Calculated properties

Task: estimate the r2SCAN result for O vacancy in low-density a-InGaZnO4 (density 5.53 g/cm³) (N = 168 atoms, sample 8, E_F − E_CBM = 0, with respect to ½O2) (remark: a learned potential made the glass; not checked against measurements).
Answer: lowest formation energy plus long-range migration barrier (charge +2) 3.92 eV

Task: estimate the r2SCAN+rVV10 result for the reaction SiH2Cl* → SiHCl* + H* (decomposition of an adsorbed fragment; the group's H moves to a surface Si atom that is two bonds from its site, and its Si atom bonds to a surface Si atom that is two bonds from its site) at the two atoms of one dimer (Si-SiH2Cl and Si-Cl) on otherwise clean Si(001)-2×1 with in-plane strain ε∥ = −3.0% (2.22 nm² surface cell) (remark: the saddle may be that of another motion).
Answer: H-Si distance at the transition state (a bond that the reaction forms) 1.51 Å, Si-Si distance at the transition state (a bond that the reaction forms) 4.52 Å, Si-H distance at the transition state (a bond that the reaction breaks) 3.17 Å and lower bound on the transition state's imaginary frequency 24 cm-1

Q: What does r2SCAN+rVV10 give for a (0001) slab in vacuum with 2 cation layers cleaved from bulk wurtzite ZnO (space group P6_3mc) (bare, faces named by its polarization as cut) (remark: not checked against measurements; the film left that phase as it relaxed, and what it became depends on the search)?
A: The mean bond length of O bound to 3 cations (at the polarization's positive face) is 1.87 Å and the mean Bader charge of O bound to 3 cations (at the polarization's positive face) is -1.27 e.

Q: What does r2SCAN+rVV10 give for the reaction O-H* + Hf(OtBu)4 → O-Hf(OtBu)3* + tBuOH (Hf(OtBu)4 = tetrakis(tert-butoxo)hafnium) at a full inhibitor layer of bis(dimethylamino)dimethylsilane (bound by SiMe2(NMe2)2 + H* → SiC4H12N* + C2H7N; 1.7 per nm²) on amorphous HfO2 with 6.7 OH per nm² (1.19 nm² cell) (remark: a surface atom is drawn up, over an unknown barrier; an unconfirmed saddle; one patch of a glass that a learned potential made)?
A: The reacting H-O distance at the transition state (shorter of two) is 0.96 Å, the reacting H-O distance at the transition state (longer of two) is 1.96 Å, the reacting Hf-O distance at the transition state (shorter of two) is 1.97 Å and the reacting Hf-O distance at the transition state (longer of two) is 3.09 Å.

Task: estimate the HSE06 on r2SCAN geometries result for an O atom (bonded to 2 In and 2 Zn; 3.79 Å from the defect) at interstitial H (charge -1; as a hydroxyl; nearest metals Zn at 2.4 Å, Zn at 2.4 Å, Zn at 2.5 Å, Ga at 2.8 Å and In at 3.0 Å) in amorphous In-Ga-Zn oxide (In:Ga:Zn = 1:1:2) (remark: such values missed their lab check; a learned potential made the glass; it may ionize in a larger cell; metals trap two of the electrons, and in HSE06 such forms are almost never as stable as charge +1).
Answer: quadrupole coupling C_Q of ¹⁷O -2.06 MHz

Task: estimate the rev-vdW-DF2 result for the band of the umbrella of SiH3 bonded to Si (one mode per cell) at the reacting site after the step SiH4(g) → SiH3* + H* (at the two atoms of one dimer (bare Si and bare Si)) on clean Si0.25Ge0.75(001)-2×1 (cell area 2.5 nm²) (remark: not checked against measurements; the product may have lower forms).
Answer: infrared intensity (per cell, field normal to the surface) 110 km/mol

Task: estimate the PBEsol result for Rh(111)-supported Rh3 cluster (lowest-energy isomer identified, without surface reaction) (remark: the same calculation in r2SCAN+rVV10 missed its lab check).
Answer: binding energy per atom against isolated adatoms (positive if bound) 0.56 eV, energy to detach one atom as an isolated adatom 0.99 eV, energy per atom relative to the bulk metal 1.16 eV and binding energy per atom against free atoms (positive if bound) 5.51 eV

Q: What does r2SCAN ΔSCF on r2SCAN+rVV10 geometries give for an F atom (bonded to Ti) of intact adsorbed TiF4 on clean (110) surface of NiAl (surface concentration Γ = 1.08 nm⁻²) (remark: not checked against measurements)?
A: The core-level F 1s binding-energy shift (relative to F bonded to Ti in gaseous TiF4, after adding the adsorbate-free surface's work function) is -3.74 eV, the initial-state part of the F 1s shift (relative to F bonded to Ti in gaseous TiF4, after adding the adsorbate-free surface's work function) is -0.87 eV and the final-state (screening) part of the F 1s shift (relative to F bonded to Ti in gaseous TiF4, after adding the adsorbate-free surface's work function) is -2.87 eV.

Q: What does PBEsol give for ZnO with 50% cation-site Mg doping in the layered-hexagonal (h-BN-type) phase, layers held planar (-1% biaxial strain relative to the wurtzite phase's (0001) plane, one Zn24Mg24O48 SQS cell) (remark: not checked against measurements)?
A: The lattice constant a is 3.222 Å and the lattice constant c is 4.709 Å.

Task: estimate the RPBE//rev-vdW-DF2 result for the reaction Ru(dmbd)(CO)2* → Ru(dmbd)(CO)* + CO* on Ru(0001) (dmbd: 2,3-dimethylbutadiene) (remark: this method puts whole depositions too far uphill).
Answer: reaction energy (each species adsorbed separately) 0.03 eV

Task: estimate the transition-state theory on rev-vdW-DF2//r2SCAN+rVV10 result for the reaction [C8H10N]* + Ru(EtCp)2 → EtCp* + [C8H10N]Ru(EtCp)* (Ru(EtCp)2 = bis(ethylcyclopentadienyl)ruthenium) at a full inhibitor layer of N,N-dimethylaniline (bound by PhNMe2 → C8H10N* + ½ H2; 2.2 per nm²) on bare TiN(100) slab (lateral cell area 1.78 nm², under 10 Pa of gas) (remark: not checked against measurements; from a constrained structure, not a true saddle; its electronic state is in doubt; the final products' energy is unknown; with estimated vibrations).
Answer: log10 of the net rate per site in s⁻¹, ignoring competing reactions (150 °C) -75.5, log10 of the net rate per site in s⁻¹, ignoring competing reactions (250 °C) -61.3 and log10 of the net rate per site in s⁻¹, ignoring competing reactions (350 °C) -51.6

Q: What does r2SCAN+rVV10 with HSE06 band edges give for Zr replacing W (ZrW) in 2H-WS2 (remark: such peaks were too low in GaN)?
A: The emission peak if radiative (hole capture at charge -2) is 0.80 eV.

Q: What does r2SCAN give for a substitutional Si dopant (SiIr) in Ir (Fm-3m, #225)?
A: The Bader charge of Si is 1.00 e, the magnetic moment of Si is 0.0 μB, the relaxation volume is -1.8 Å³ and the shortest Si-Ir distance is 2.69 Å.

Task: estimate the r2SCAN+rVV10//rev-vdW-DF2 result for the reaction CNH* → NH* + C* on Al-terminated γ-TiAl(110) (remark: not checked against measurements; the slab's lower magnetic state isn't used).
Answer: reaction energy (each species adsorbed separately) -1.13 eV

Task: estimate the DD-RSH-CAM result for Y replacing W (YW) in WO3 (P21/c, #14).
Answer: transition level above valence band (-1/-3) 2.19 eV and transition level below conduction band (-1/-3) 1.68 eV

Task: estimate the optB88-vdW//rev-vdW-DF2 result for the dissociation of adsorbed CHCHCH into adsorbed C2H2 and CH on the Si-terminated NiSi2(111) surface (remark: not checked against measurements).
Answer: reaction energy (each species adsorbed separately) 1.11 eV